When Ta2WAl (P4/mmm) is calculated with PET-MAD-S 1.6 (machine-learned potential), the bulk modulus B is 177 GPa. When Pb2CN2BrCl (Cm) is calculated with r²SCAN, the bulk modulus B is 34 GPa. We ran PET-OMat-S (machine-learned potential) on Ga3Al2P2Sb3 (R3m) and found that its bulk modulus B is 54 GPa. We ran PBEsol on AgSnBi (I4mm) and found that its bulk modulus B is 63 GPa. When Ca4H2F2Br3Cl (Fmm2) is calculated with HSE06+D3(BJ), the bulk modulus B is 36 GPa. When K2SiP2 (Ibam) is calculated with r²SCAN, the bulk modulus B is 27 GPa. We ran PBEsol on Ca2Bi3 (C2/m) and found that its bulk modulus B is 42 GPa. We ran r²SCAN on AgHg3BiO6 (R-3c) (remark: doubtful: the cell is unstable against strain in DFT) and found that its bulk modulus B is 55 GPa. We ran HSE06 on Sr2ScAgTe4 (P2/m) and found that its bulk modulus B is 43 GPa. We ran PBEsol on ordered BaZnSe0.5S1.5 (Pm) and found that its bulk modulus B is 29 GPa. We ran SevenNet-l3i5 (machine-learned potential) on Cr2CoB2 (P4/mbm) and found that its bulk modulus B is 291 GPa. When TaV3O10 (P-4m2) is calculated with PET-OMat-S+D3(BJ) (machine-learned potential), the bulk modulus B is 58 GPa. We ran HSE03 on Ti2Ta2AlC3 (P3m1) and found that its bulk modulus B is 220 GPa. When SrCuBi (Cmcm) is calculated with PBEsol, the bulk modulus B is 46 GPa. We ran SevenNet-0 (machine-learned potential) on Y3RhAl3Sn2 (P-62m) and found that its bulk modulus B is 70 GPa. We ran PBEsol on Ga4B2As5Sb (P3m1) and found that its bulk modulus B is 78 GPa. We ran MACE-MPA-0 (machine-learned potential) on BaGaAl (P4/nmm) and found that its bulk modulus B is 25 GPa. We ran PBEsol on Sc5Co4Sn (P4/mmm) and found that its bulk modulus B is 111 GPa. When Mg8LaAg4 (I4/mmm) is calculated with PBEsol, the bulk modulus B is 57 GPa. When Pt2AgCu4 (R3m) is calculated with PBEsol, the bulk modulus B is 192 GPa. We ran MACE-MPA-0 (machine-learned potential) on MgHf5Ni6 (Immm) and found that its bulk modulus B is 119 GPa. When Na3Sr3As2Sb (P-62m) is calculated with MACE-MPA-0+D3(BJ) (machine-learned potential), the bulk modulus B is 40 GPa. When Ba2Zn7Al (P-4m2) is calculated with HSEsol, the bulk modulus B is 47 GPa. We ran LDA on SnHgSe2 (R3m) and found that its bulk modulus B is 28 GPa.